{"compound": "MnAuSe4", "space_group": "P2/m", "system": "spins 120° spiral", "method": "LDA", "N(E) within ~0.4 eV of E_F [states/eV per atom]": 0.523, "largest single-site spin moment (m_max) [μ_B]": 2.046, "energy difference ΔE with respect to the FM-initialised solution [meV per Mn atom]": 72.87}
{"compound": "MoS10Sn4", "space_group": "P-3m1", "method": "rev-vdW-DF2", "N(E) within ~0.4 eV of E_F [states/eV per atom]": 0.195}
{"compound": "Y5Sn3N8", "space_group": "R-3m", "method": "r2SCAN+SOC", "N(E) within ~0.4 eV of E_F [states/eV per atom]": 0.427}
{"compound": "Sc6CuTeSe", "space_group": "P-62m", "method": "r2SCAN", "N(E) within ~0.4 eV of E_F [states/eV per atom]": 1.012, "E − E(P-6 ordering) [meV atom⁻¹]": 1.895}
{"compound": "BiCrS2", "space_group": "R-3m", "method": "r2SCAN", "N(E) within ~0.4 eV of E_F [states/eV per atom]": 0.131, "largest single-site spin moment (m_max) [μ_B]": 2.870}
{"compound": "C2Hf3Sb", "space_group": "P63/mmc", "system": "ε_biax = -1.5% in the (0001) plane", "method": "BEEF-vdW", "N(E) within ~0.4 eV of E_F [states/eV per atom]": 0.328, "E_strained − E_unstrained [meV atom⁻¹]": 7.619, "mean biaxial stress (tension positive) [GPa]": -5.145}
{"compound": "K3NiO2", "space_group": "P42/mnm", "system": "-2% biaxial strain in the (110) plane", "method": "PBEsol", "remark": "doubtful: the average over energy may be far from the value at the Fermi level itself, and can even change the other way", "N(E) within ~0.4 eV of E_F [states/eV per atom]": 0.470}
{"compound": "CrNbSi6Ta4", "space_group": "P2/m", "method": "PBEsol", "N(E) within ~0.4 eV of E_F [states/eV per atom]": 0.630, "spin polarization near E_F [%]": 0.23, "polycrystalline shear modulus in the Voigt-Reuss-Hill approximation [GPa]": 49.74, "isotropic Young's modulus in the Voigt–Reuss–Hill (VRH) scheme [GPa]": 134.2, "largest single-site spin moment (m_max) [μ_B]": 1.845, "Poisson's ratio (Hill)": 0.349}
{"compound": "Co3In12Ni", "space_group": "Amm2", "method": "r2SCAN", "N(E) within ~0.4 eV of E_F [states/eV per atom]": 0.433}
{"compound": "Hf4Fe3Pt", "space_group": "Pmmm", "system": "no spin", "method": "rMS-RPBEl", "N(E) within ~0.4 eV of E_F [states/eV per atom]": 0.859}
{"compound": "CrRuSb2", "space_group": "Pmc21", "system": "up-up-down-down spin configuration", "method": "AM05", "N(E) within ~0.4 eV of E_F [states/eV per atom]": 0.728, "largest single-site spin moment (m_max) [μ_B]": 2.472}
{"compound": "CoAg6Al", "space_group": "P4/mmm", "method": "WC", "N(E) within ~0.4 eV of E_F [states/eV per atom]": 0.589, "largest single-site spin moment (m_max) [μ_B]": 1.727}